Simulation summary

r2SCAN meta-GGA gives MoPt2Au2 [#164] a formation energy of -0.09 eV per atom.

r2SCAN meta-GGA predicts that MgTiAu2Si2 [P-6m2] has a formation energy of -0.48 eV per atom.

DFT (PBEsol) gives InAl5P6 [#156] a formation energy of -0.50 eV per atom.

DFT-LDA gives ZrGe5N8 [#166] a formation energy of -0.51 eV per atom.